Simulation summary

When BGaPSb [P3m1, no. 156] is calculated with DFT-PBEsol, the directional harmonic mean hole mass ⟨1/m$_{h}$*⟩⁻¹ is 0.234 m_e, the Hill shear modulus is 65.10 GPa, the E$_{Hill}$ is 157.9 GPa, the C$_{11}$ is 192.6 GPa and the C$_{12}$ is 49.02 GPa. We ran SCAN on C$_{2}$HfSi [R3m, no. 160] (+1.2% biaxial strain in the (0001) plane) (remark: doubtful) and found that its directional harmonic mean hole mass ⟨1/m$_{h}$*⟩⁻¹ is 1.060 m_e. We ran mBJ on zinc-blende ZnSe [F-43m] and found that its directional harmonic mean hole mass ⟨1/m$_{h}$*⟩⁻¹ is 0.398 m_e. Experiment gives ZnSe (F-43m) a hole mass of 0.6 m_e (density-of-states). We ran DFT (LDA) on antifluorite disodium selenide (at 0.5 GPa) (remark: doubtful) and found that its directional harmonic mean hole mass ⟨1/m$_{h}$*⟩⁻¹ is 0.698 m_e. We ran DFT-PBEsol on BeS$_{2}$Zn [P$\bar{4}$m2, no. 115] (-3.6% uniaxial strain along [100]) and found that its directional harmonic mean hole mass ⟨1/m$_{h}$*⟩⁻¹ is 0.434 m_e, its strain energy E$_{s}$ is 9.015 meV/atom and its tension-positive uniaxial stress is -4.786 GPa. We ran DFT (LDA) on BAlP2 [P-4m2] and found that its directional harmonic mean hole mass ⟨1/m$_{h}$*⟩⁻¹ is 0.316 m_e. We ran PBEsol+D3(BJ) on chalcopyrite silver gallium ditelluride and found that its directional harmonic mean hole mass ⟨1/m$_{h}$*⟩⁻¹ is 0.098 m_e. When ordered Ga$_{0.5}$Al$_{0.5}$P [P$\bar{4}$m2, no. 115] is calculated with DFT (LDA), the directional harmonic mean hole mass ⟨1/m$_{h}$*⟩⁻¹ is 0.282 m_e.